Computed values

1. Cs5HF4 (C2/m): r²SCAN mean F–neighbor distance (6 nearest neighbors) 3.018 Å